Simulation summary

CuCoSi4 (space group R-3m) by PBE → lowest Γ-point phonon frequency excluding acoustic modes (imaginary reported as negative) 92.80 1/cm
aluminium chloride, freestanding sheet by PBEsol → ionisation energy 7.95 eV
PbK2PCl (space group Cmmm), (100) slab, 13.1 Å thin film by PBEsol → theoretical band gap E_g 0.00 eV
Ti2FeS4 (space group C2/m) by r2SCAN+rVV10 → electronic density of states near the Fermi level (within about 0.2 eV) 0.480 states/eV per atom
Ni16Ta6Si7 G phase by PET-OMat-S (machine-learned potential) → E_form -0.60 eV per atom
ZrTi3S4O4 (space group Cm) by SevenNet-0+D3(BJ) (machine-learned potential) → E_form -2.15 eV per atom
HfZrBa2O6 (space group P4/mmm) by PBEsol (remark: doubtful) → hole conductivity effective mass (directional harmonic mean) 1.208 m_e
GeBi2Se2Te2 (space group R3m), freestanding sheet, 2 ML by rev-vdW-DF2 (remark: doubtful) → work function φ 5.31 eV
TiGe2O6 (space group C2) by SevenNet-0 (machine-learned potential) → polycrystalline transverse sound velocity 2.254 km/s, Debye characteristic temperature from elastic data 291.5 K
RuNi2Si6 (space group I4/mmm), (100) surface, 3.9 Å film by r2SCAN (remark: doubtful: it includes the strain energy of another functional's geometry) → specific surface energy 1.45 J/m^2
manganite (HMnO2) by PBE (remark: not the ground state) → largest atomic spin magnetic moment 3.734 μ_B
Nb2AsP (space group Pc), (010) surface, 14.5 Å film by PBE → electron affinity (EA) 4.00 eV
BiSbTe3 (space group C2/m) by HSE06 → theoretical band gap E_g 0.28 eV
Hf4Se3STe4, freestanding sheet by WC (remark: doubtful: it includes the strain energy of another functional's geometry) → E_form -1.08 eV per atom
magnesium germanium nitride (space group P3m1), (11-20) slab, 8.0 Å thin film by PBEsol → ionisation energy 4.95 eV
WSiGe (space group Pmmn), (010) slab, 8.1 Å thin film by r2SCAN → specific surface energy 2.02 J/m^2
Nb2TaHf2CN4 (space group Cm) by PET-OMat-S (machine-learned potential) → isotropic shear modulus μ (Hill approximation) 120.2 GPa, Hill Young's modulus E_H 313.0 GPa, frequency of the highest optical mode at Γ in the computed cell 636.7 1/cm, isotropic Poisson ratio (VRH) 0.302, polycrystalline longitudinal sound velocity 6.070 km/s, polycrystalline transverse sound velocity 3.235 km/s
O'3-NaNiO2 (space group C2/m), (100) surface, 10.0 Å film by PBEsol → specific surface energy 0.99 J/m^2
ordered In0.25Ga0.75S (space group P3m1), neutral O_i center, supercell size: 32 atoms, reference: pure elements by PBE+D3(BJ) → defect formation enthalpy ΔH_f -2.23 eV
Ga2Sc2Li (space group P4/mbm), (100) slab, 6.9 Å thin film by PBE → average nearest-neighbor distance 2.709 Å, slab thickness d between the centres of the outermost atoms 5.405 Å, shortest interatomic distance 2.642 Å
Zn2Hg2CdTe5 (space group Cm), (010) slab, 4.4 Å thin film by PBE (remark: doubtful: it includes the strain energy of another functional's geometry) → specific surface energy 0.19 J/m^2
HfTiAg (space group I4mm) by PET-OMat-S (machine-learned potential) → isotropic shear modulus μ (Hill approximation) 43.95 GPa, Hill Young's modulus E_H 115.7 GPa, elastic modulus C11 173.9 GPa, elastic modulus C12 43.03 GPa, elastic modulus C13 93.34 GPa, elastic modulus C33 142.1 GPa
rock-salt YN (space group Fm-3m), (001) surface, 9.7 Å film by LDA (remark: doubtful: it includes the strain energy of another functional's geometry) → specific surface energy 1.27 J/m^2
hexagonal rhenium diboride by PBE → lattice parameter a 2.912 Å, c 7.490 Å, ρ 12.55 g/cm³, average nearest-neighbor distance 1.961 Å, shortest interatomic distance 1.827 Å; vs observed: a = 2.9, c = 7.478 Å (hexagonal, powder), density 12.7 g/cm³